We ran DFT (PBEsol) on Si substituting for Ti in MoSi2-type Ti2Pd in I4/mmm (1 in 18) and found that its substitutional energy is -0.66 eV.